| Formula | Space group | Method | ε2^inter(3 eV) | ε2^inter(5 eV) |
|---|---|---|---|---|
| Zr2MnGe2 | P4/mbm | r²SCAN | 14 | 11 |